DFT results

Crystal & Space group & Method & Remark & Result \\
\hline
EuGe2Zn2 & P4/nmm & DFT-r2SCAN & - & high-frequency edge of the phonon DOS 247 cm⁻¹; mean phonon frequency 129 cm⁻¹; Debye temperature from the mean phonon frequency 248 K; width of the largest phonon bandgap 41 cm⁻¹; zero-point energy 24.1 meV/atom; isochoric specific heat capacity (298 K) 0.281 kJ/(kg K) \\
HgCd3Te4 & P-4m2 & r²SCAN+rVV10 & - & high-frequency edge of the phonon DOS 163 cm⁻¹; ωLO,max at Γ 163 cm⁻¹; mean phonon frequency 97 cm⁻¹; Debye temperature from the mean phonon frequency 186 K; width of the largest phonon bandgap 0 cm⁻¹; zero-point energy 18.0 meV/atom \\
PuBr3-type dysprosium(III) chloride & - & r²SCAN+rVV10 & - & high-frequency edge of the phonon DOS 288 cm⁻¹; mean phonon frequency 172 cm⁻¹; Debye temperature from the mean phonon frequency 329 K; width of the largest phonon bandgap 0 cm⁻¹; zero-point energy 31.9 meV/atom; isochoric specific heat capacity (298 K) 0.348 kJ/(kg K) \\
Nb2NiS4Se2 & C2/m & r²SCAN+rVV10 & has imaginary modes; may be too low, without LO-TO splitting & high-frequency edge of the phonon DOS 401 cm⁻¹ \\